DFT results

With r2SCAN, we obtain for a free-standing (10-10) nanofilm (thickness 1.94 nm) of Al3Ir (P63/mmc) (16 atomic layers, Al-terminated on both sides, T = 300 K, transport along [0001]) (remark: not checked against measurements; partly reconstructed from the ideal cut) a conductance per unit width in the ballistic limit of 4.44 G₀/nm, an area-specific ballistic conductance G_bal/A of 0.177 ×10¹⁵ S/m², a (G_bal/A)/(G_bal/A)_bulk of 0.532 and an electrical conductivity normalized to the bulk value for the same constant relaxation time of 0.381.
With r2SCAN, we obtain for a free-standing 4.8 nm thick (110) film of CuAl2 (I4/mcm) (45 atomic layers, both faces Al-terminated and cut 1.35 Å above the next Al layer, 300 K, current along [001]) (remark: not checked against measurements) a conductance per unit width in the ballistic limit of 52.4 G₀/nm, an area-specific ballistic conductance G_bal/A of 0.845 ×10¹⁵ S/m², a (G_bal/A)/(G_bal/A)_bulk of 0.758 and an electrical conductivity normalized to the bulk value for the same constant relaxation time of 0.630.
Calculations on a free-standing 1.19 nm thick (111) film of Au (Fm-3m) (5 atomic layers, with 6.8 Cl atoms/nm² adsorbed in an ordered layer on the top face, 300 K, current along [1-21]) with r2SCAN (remark: not checked against measurements; the adsorbed atoms are so close that they probably repel and overlap) yield a conductance per unit width in the ballistic limit of 11.4 G₀/nm, an area-specific ballistic conductance G_bal/A of 0.742 ×10¹⁵ S/m², a (G_bal/A)/(G_bal/A)_bulk of 0.857, an electrical conductivity normalized to the bulk value for the same constant relaxation time of 0.670 and a ballistic conductance normalized to the clean-film value in the same crystallographic direction of 0.861.
Calculations on a free-standing (111) nanofilm (thickness 0.43 nm) of OsAl (Pm-3m) (5 atomic layers, Al-terminated on both sides, T = 300 K, transport along [1-21]) with PBEsol on rescaled r²SCAN geometries (remark: not checked against measurements; functionals differ widely on its moments) yield a Sharvin conductance per width G_Sh/W at a Fermi-level offset of -0.2 eV of 6.45 G₀/nm, a Sharvin conductance per width G_Sh/W at a Fermi-level offset of -0.1 eV of 6.23 G₀/nm, a Sharvin conductance per width G_Sh/W at a Fermi-level offset of +0.1 eV of 5.22 G₀/nm and a Sharvin conductance per width G_Sh/W at a Fermi-level offset of +0.2 eV of 4.75 G₀/nm.